First-principles data

Zn$_{2}$Ga$_{4}$SeS$_{7}$ (Pm) | PET-MAD-S 1.6 (machine-learned potential) (remark: doubtful: it includes the strain energy of another functional's geometry) | energy of mixing ΔE$_{mix}$ (reference states: ZnGa$_{2}$Se$_{4}$ and ZnGa$_{2}$S$_{4}$, both in space group R3m): -0.633 meV/atom